Computed values

Calculations on a sheet of Hf₃PtS₈ in P2/m, #10 (2-layer-thick film) with DFT (r2SCAN) yield a m_e* of 0.57 m0.
With PET-OMAD-S (machine-learned potential), we obtain for Al2B4SbAs5 in Cm a formation energy of 0.1 eV atom⁻¹.
Calculations on a neutral boron interstitial in Ag₄Al₃ in P1, #1 (28 atoms/cell) with DFT (r2SCAN) yield a maximum change in position of a host atom of 0.289 Å.
With r2SCAN+SOC, we obtain for the (111) face of IrRh₃ in Pm3̄m, #221 (slab thickness = 4.4 Å) a surface energy σ of 2.3 J/m^2.
Calculations on In substituting for Ru in B2 RuAl in Pm-3m (1 in 16) with optB88-vdW (remark: doubtful: it includes the strain energy of another functional's geometry) yield a substitution energy of 1.2 eV.
Calculations on a neutral As-on-Mn antisite in ZnMnAsO in P4/nmm (32-atom cell) with hybrid DFT (HSE06) yield an average DOS within approximately ±0.4 eV of the Fermi level of 0.200 states/eV per atom, a spin polarization near E_F of 24.77 %, a total spin moment m_s of the cell of 5.972 μB and a largest single-site spin moment (m_max) of 4.268 μB.
With r2SCAN+SOC, we obtain for the (100) face of BaRh₂GaAs in I4mm, #107 (slab thickness = 6.3 Å) an electron work function of 3.7 eV.
With hybrid DFT (HSE06), we obtain for a scandium-for-lutetium substitution (site 4 of 4) in Lu₄Zr₃O₁₂ in P1, #1 (with 25% scandium) an a-axis lattice constant of 6.302 Å, a lattice constant b of 6.228 Å, a c-axis lattice parameter of 6.285 Å, a mean dopant–neighbour distance over the 7 closest atoms of 2.237 Å and a volumetric strain based on volume per atom of -1.942 %.
With vdW-DF, we obtain for FeIr₂Pd in R3̄m, #166 a net magnetization of 0.6 μB/atom.
Calculations on a tungsten-for-niobium substitution (5-fold site) in tetragonal Nb₄N₃ (1 in every 20 substituted) with DFT-PBEsol yield an average DOS within approximately ±0.4 eV of the Fermi level of 0.390 states/eV per atom.
Calculations on a lead-for-antimony substitution in LaAuSb in P6₃/mmc, #194 (1 in every 12 substituted) with vdW-DF2 yield a computed E_LUMO − E_HOMO of 0.000 eV.
Calculations on ordered BeZnTe₀.₅Se₁.₅ in Pm, #6 with DFT-PBEsol yield a direction-averaged optical dielectric constant of 7.149 and a directionally averaged long-wavelength refractive index of 2.674.
With DFT-PBEsol, we obtain for the (100) face of YCo₂AlC in Cmcm, #63 (slab thickness = 7.6 Å) an average DOS within approximately ±0.2 eV of the Fermi level of 0.785 states/eV per atom.
Calculations on WMo4N5 in P-6m2 with PBEsol+U yield an average DOS within approximately ±0.4 eV of the Fermi level of 0.568 states/eV per atom.
With rev-vdW-DF2, we obtain for the (100) face of TiBi₂ in Fddd, #70 (slab thickness = 4.3 Å) (remark: doubtful) an electron work function of 4.4 eV.
Calculations on LaInZnTeSe₂ in Pm, #6 with MACE-MPA-0 (machine-learned potential) yield a formation energy of -1.0 eV atom⁻¹.
Calculations on a lithium-for-silver substitution (13-fold site) in Pd₂Ag₇ in P6̄2m, #189 (1 in every 21 substituted) with r2SCAN+rVV10 (remark: doubtful: it includes the strain energy of another functional's geometry) yield a substitution energy of -0.4 eV.
Calculations on Zr substituting for Ti (site 2 of 3) in Ti5Al2N3 in R-3m (1 in 20) with DFT-PBEsol yield an average DOS within approximately ±0.4 eV of the Fermi level of 0.448 states/eV per atom.
With HSEsol, we obtain for the (110) face of ordered Mg₀.₈Zn₀.₂Cu in P4/mmm, #123 (slab thickness = 8.7 Å) (remark: doubtful: it includes the strain energy of another functional's geometry) a surface energy σ of 1.1 J/m^2.
With DFT-PBEsol, we obtain for a gallium-for-zinc substitution (next to 4 Ta and 8 Zn) in TaZn₃ in P4/mmm, #123 (1 in every 24 substituted) an average DOS within approximately ±0.4 eV of the Fermi level of 0.295 states/eV per atom.
With DFT (r2SCAN), we obtain for Na₇PbLi₈S₈ in Cm, #8 (two widely spaced dopants) a pairwise interaction energy ΔE_int (positive = repulsive) of -0.111 eV.
Calculations on a neutral Au-on-Ag antisite in Au3Ag3Al2 in P-62m (24-atom cell, from the pure elements) with SOGGA (remark: doubtful: it includes the strain energy of another functional's geometry) yield an E_f of 0.0 eV.
With DFT (r2SCAN), we obtain for Zn substituting for Au (site 3 of 3) in Ca2Au4Ga3Sn in C222 (1 in 12) an a-axis lattice constant of 6.245 Å, a lattice constant b of 6.307 Å, a c-axis lattice parameter of 10.74 Å, a mean dopant–neighbour distance over the 5 closest atoms of 2.628 Å and a volumetric strain based on volume per atom of -0.413 %.
Calculations on a hydrogen-for-nitrogen substitution in Zr₃GaN in Cmcm, #63 (1 in every 6 substituted) with r2SCAN+D3(BJ) yield an average DOS within approximately ±0.4 eV of the Fermi level of 0.600 states/eV per atom.